| formula | system | theory | remark | result |
|---|---|---|---|---|
| substrate-free Hf0.5Zr0.5O2 film 8 cation layers thick, cut parallel to the (011) plane of the non-polar Pbcn crystal | indexed on a 4.9 × 5.7 × 5.2 Å cell, Hf and Zr in alternate planes, bare | HSE06 on r2SCAN+rVV10 geometries | this method missed its lab check; the k-mesh can miss a band edge | ionisation potential from the bulk valence band maximum at the higher-vacuum-level face 8.77 eV; E_vac − E_VBM(bulk) on the side with the lower vacuum level 8.48 eV |
| substrate-free HfO2 film 8 cation layers thick, cut parallel to the (112) plane of the tetragonal P42/nmc crystal | indexed on a 3.6 × 3.6 × 5.2 Å cell, with 1 × (O replaced by 2 F) on each face per 36 Å² cell | r2SCAN+rVV10 | the same calculation in HSE06 missed its lab check; it may have no barrier to the lower form; only metastable; the k-mesh can miss a band edge | ionisation energy from the bulk band edge (mean of both faces) 9.12 eV |
| a free-standing (011) film of 8 cation layers cut from polar orthorhombic (Pca21) ZrO2 | polar axis c, with 5 H2O taken up on each face per 38 Å² cell | r2SCAN+rVV10 | the same calculation in HSE06 missed its lab check; some molecules are loosely bound and turn easily; sensitive to the arrangement of H; the k-mesh can miss a band edge | ionisation energy I from bulk Ev at the surface with positive bound charge 5.24 eV; ionization energy (IE) from the bulk VBM at the face with negative polarization charge 7.31 eV |